Computed values

r2SCAN+rVV10 run on HfZrO4 (001) (P-1) [baddeleyite (001)] with a GaP (110) (F-43m) overlayer finished: work of separation = 0.89 J/m², shortest distance across = 1.89 Å, interface dipole = -0.21 eV
r2SCAN+rVV10 run on P (010) (Cmce) with a SrTiO3 (110) (Pm-3m) overlayer finished: work of separation = 0.25 J/m², shortest distance across = 1.70 Å, interface dipole = -0.77 eV
r2SCAN+rVV10 run on Pm-3m SrMg(110) on Pm-3m Ni3Si(110) finished: work of separation = 2.97 J/m², shortest distance across = 2.61 Å, contact potential = -1.60 eV
r2SCAN+rVV10 run on ZrS3 (001) (P2_1/m) with a Sr3GeO (100) (Pnma) overlayer finished: work of separation = 1.37 J/m², shortest distance across = 2.83 Å, interface dipole = -3.30 eV
r2SCAN+rVV10 run on C (100) (Fd-3m) with a V3Sb (100) (Pm-3n) overlayer (remark: this method failed a lab check: work of separation) finished: work of separation = 5.04 J/m²
r2SCAN+rVV10 run on P-3m1 La2O3(0001) on I4/mmm Ba2HfS4(001) finished: work of separation = 0.72 J/m², shortest distance across = 2.58 Å, interface dipole = 0.29 eV
r2SCAN+rVV10 run on BeO (11−20) with an Ag (001) overlayer (remark: this method failed a lab check: a work of adhesion's change between two substrates) finished: work of separation = 0.51 J/m², work of adhesion (at most twice the metal's surface energy) = 0.51 J/m², contact angle = 127 degrees
r2SCAN+rVV10 run on AlGaAs2 (100) (P-4m2) [zincblende (110)] with a TiAl3 (001) (I4/mmm) overlayer (remark: this method failed a lab check: work of separation) finished: work of separation = 2.04 J/m²